Within DFT-LDA, FeGaAl (Pmmm) is found to have a density of states within about 0.2 eV of the Fermi energy of 0.719 states/eV per atom, an average band velocity magnitude at E_F of 3.780 10⁵ m/s and a largest local magnetic moment (spin contribution) of 0.000 μB.
MgZn₄S₃Te₂ (R3m) was studied in r2SCAN meta-GGA, where its electron effective mass m* equals 0.18 m0.
CdCr₂GeO₆ (R3) (at the lattice parameters of CdCr₂SnO₆) was studied in HSE06 hybrid DFT, where its electron effective mass m* equals 1.38 m0.
Within PET-OMAD-S (machine-learned potential), TlHgSbBr₆ (P312) is found to have a G_H of 4.47 GPa, a Hill Young's modulus E_H of 12.30 GPa, an elastic modulus C11 of 28.64 GPa, an elastic modulus C12 of 17.86 GPa, an elastic modulus C13 of 12.69 GPa and an elastic modulus C33 of 16.45 GPa.
Within PET-OMat-S (machine-learned potential), TiCo₄Al₃ (P4/mmm) is found to have a G_H of 77.46 GPa, a Hill Young's modulus E_H of 202.4 GPa, an elastic modulus C11 of 253.9 GPa, an elastic modulus C12 of 119.0 GPa, an elastic modulus C13 of 153.8 GPa and an elastic modulus C33 of 207.6 GPa.
NaInSnF6 (P312) was studied in TASK, where its calculated energy gap equals 4.47 eV.
Within DFT-LDA, Sr2CoPO6 (Fm-3m) is found to have a density of states within about 0.2 eV of the Fermi energy of 0.382 states/eV per atom, a spin polarisation near the Fermi level of -98.25 % and a largest local magnetic moment (spin contribution) of 2.784 μB.
AgAlSe₂ (silver aluminum selenide) (P3m1) was studied in HSE06 hybrid DFT, where its cell length a equals 3.720 angstrom, its cell length c equals 7.142 angstrom, its density equals 5.681 g/cm3 and its ⟨d_NN⟩ equals 2.548 angstrom. In experiments on AgAlSe2 (chalcopyrite, I-42d), the density is 5.07 g/cm³ (X-ray).
MgZrRuRh (F-43m) was studied in PET-MAD-S 1.6 (machine-learned potential), where its mean atomic volume equals 16.0 Å³/atom.
Within HSE06 hybrid DFT, B₅Al₂Sb₇ (I-4m2) is found to have a calculated min. direct gap of 0.444 eV.
Within PET-OMat-S (machine-learned potential), Mn₂FeAs (F-43m) (+2% (110) biaxial strain) is found to have a mean atomic volume of 11.9 Å³/atom.
Within DFT-LDA, HfNbCS (P63mc) is found to have a density of states within about 0.4 eV of the Fermi energy of 0.354 states/eV per atom.
Fe₁₂NiPd₃ (Pm-3m) (at the lattice parameters of Fe₁₂Co₃Ni) was studied in r2SCAN meta-GGA, where its total magnetic moment per atom equals 2.26 μB per atom.
MgCd₃Hg₂Te₆ (C2) was studied in PET-OMat-S (machine-learned potential), where its G_H equals 12.70 GPa, its Hill Young's modulus E_H equals 33.85 GPa, its VRH Poisson's ratio equals 0.333, its aggregate compressional wave velocity V_P equals 2.946 km/s, its transverse elastic wave velocity in the polycrystal equals 1.475 km/s and its elastic Debye temperature θ_D equals 148.8 K.
ZB indium phosphide (applied [001]–[110] shear of +6.75%) was studied in PBEsol+D3, where its hole effective mass (harmonic mean over directions) equals 0.131 m0, its energy difference ΔE with respect to the unstrained lattice equals 15.32 meV atom⁻¹ and its shearing stress (τ) equals 2.867 GPa. In the lab, unstrained InP (F-43m) shows a hole mass of 0.4 m_e (298 K).
Within SevenNet-0 (machine-learned potential), Nb₅Cr₄ (I4/mmm) is found to have a mean atomic volume of 15.5 Å³/atom.